First-principles data

Task: estimate the r2SCAN+D4 result for WTa2SeS5 (space group Cm).
Answer: net moment 0.0 μB per atom

Task: estimate the r2SCAN+U result for YCoO3 (space group P21/m).
Answer: net moment 0.0 μB per atom

Task: estimate the r2SCAN+U+rVV10 result for Ni4Se5O19 (space group Amm2).
Answer: net moment 0.0 μB per atom

Task: estimate the DFT-r2SCAN result for Al3CdSb3Te (space group Pmm2).
Answer: net moment 0.0 μB per atom